Simulation summary

PBEsol gives a rutile cell of 16 TiO2 formula units with 2 Ti replaced with Al and 1 O atom removed (film orientation: (101), strain: 50% of that for lattice match to RuO2, configuration: lowest-energy found, space group: P1, axes: ideal rutile) (remark: not checked against measurements; the rutile cell can't hold a distortion that may lower it; for one orientation of the dopants; undoped rutile TiO2 comes out much too soft; includes local shifts around the defects) a mean Ti polar displacement along the a axis of 0.034 angstrom, an average polar displacement of Ti along b of 0.034 angstrom and an average polar displacement of Ti along c of 0.024 angstrom.